{"compound": "Hg3S2Se(100) slab", "space_group": "I-4m2", "system": "4.2 Å film", "method": "SevenNet-0 (machine-learned potential)", "surface energy [J/m²]": 0.06}
{"compound": "Ta2Si(101) slab", "space_group": "I4/mcm", "system": "9.8 Å film", "method": "DFT (PBE)", "surface energy [J/m²]": 2.58}
{"compound": "9R-ZnS", "space_group": "R3m", "system": "(11-20) surface, 3.8 Å film", "method": "PET-OMat-S (machine-learned potential)", "surface energy [J/m²]": 0.30}
{"compound": "Ti2CN(11-20) slab", "space_group": "R-3m", "system": "4.5 Å film", "method": "DFT (PBE)", "surface energy [J/m²]": 3.30}
{"compound": "Li2MgZrO4", "space_group": "I-4m2", "system": "(100) surface, 8.4 Å film", "method": "DFT (PBEsol)", "surface energy [J/m²]": 0.93}
{"compound": "NbP(110) slab", "space_group": "I41md", "system": "7.1 Å film", "method": "MACE-MPA-0+D3(BJ) (machine-learned potential)", "surface energy [J/m²]": 2.67}
{"compound": "Sr2GaSbO6(100) slab", "space_group": "I4/m", "system": "5.5 Å film", "method": "r2SCAN meta-GGA", "surface energy [J/m²]": 1.14}
{"compound": "hcp Ni", "space_group": "P63/mmc", "system": "(10-10) surface, 8.6 Å film", "method": "EAM (force field)", "surface energy [J/m²]": 1.86, "lab value": "Ni (Fm-3m): mean surface energy = 1.82 J/m²"}
{"compound": "WTa(100) slab", "space_group": "Cmmm", "system": "12.8 Å film", "method": "EAM (force field)", "surface energy [J/m²]": 2.65}
{"compound": "Ga2Cu(110) slab", "space_group": "Fm-3m", "system": "8.1 Å film", "method": "MACE-MPA-0 (machine-learned potential)", "surface energy [J/m²]": 0.75}
{"compound": "CsVBr3(11-20) slab", "space_group": "P63/mmc", "system": "7.5 Å film", "method": "DFT (PBE)", "remark": "not the ground state; doubtful: it includes the strain energy of another functional's geometry", "surface energy [J/m²]": 0.15}
{"compound": "TiSnO4(010) slab", "space_group": "Cmmm", "system": "13.4 Å film", "method": "r2SCAN meta-GGA", "remark": "doubtful: it includes the strain energy of another functional's geometry", "surface energy [J/m²]": 0.96}
{"compound": "w-BN(11-20) slab", "system": "7.6 Å film", "method": "DFT (PBEsol)", "surface energy [J/m²]": 2.56}
{"compound": "HfZrN2(11-20) slab", "space_group": "P-6m2", "system": "4.7 Å film", "method": "DFT (PBE)", "remark": "doubtful: it includes the strain energy of another functional's geometry", "surface energy [J/m²]": 2.52}
{"compound": "B2 CoTi(110) slab", "system": "4.2 Å film", "method": "r2SCAN meta-GGA", "remark": "doubtful: it includes the strain energy of another functional's geometry", "surface energy [J/m²]": 2.20}
{"compound": "W2Ni(001) slab", "space_group": "I4/mmm", "system": "8.3 Å film", "method": "RPBE", "surface energy [J/m²]": 3.02}
{"compound": "IrPtGeSi", "space_group": "P21/m", "system": "(010) surface, 7.2 Å film", "method": "DFT (PBEsol)", "surface energy [J/m²]": 1.91}
{"compound": "LaFeSi(100) slab", "space_group": "P4/nmm", "system": "6.1 Å film", "method": "DFT (PBEsol)", "remark": "doubtful", "surface energy [J/m²]": 1.51}
{"compound": "ZrTa2Ga9(100) slab", "space_group": "C2/m", "system": "6.9 Å film", "method": "SevenNet-0 (machine-learned potential)", "surface energy [J/m²]": 0.95}
{"compound": "EuSrO2(110) slab", "space_group": "P4/mmm", "system": "7.7 Å film", "method": "r2SCAN meta-GGA", "remark": "doubtful: it includes the strain energy of another functional's geometry", "surface energy [J/m²]": 0.63}
{"compound": "cubic K2PtBr6(111) slab", "system": "18.3 Å film", "method": "SCAN", "remark": "doubtful: it includes the strain energy of another functional's geometry", "surface energy [J/m²]": 0.08}
{"compound": "Ga2SbBi(11-20) slab", "space_group": "R3m", "system": "6.7 Å film", "method": "PET-OMAD-S (machine-learned potential)", "surface energy [J/m²]": 0.43}
{"compound": "TiW(100) slab", "space_group": "Cmmm", "system": "11.0 Å film", "method": "EAM (force field)", "surface energy [J/m²]": 2.25}
{"compound": "TaNbC2(110) slab", "space_group": "P4/mmm", "system": "6.7 Å film", "method": "DFT-LDA", "remark": "doubtful: it includes the strain energy of another functional's geometry", "surface energy [J/m²]": 1.94}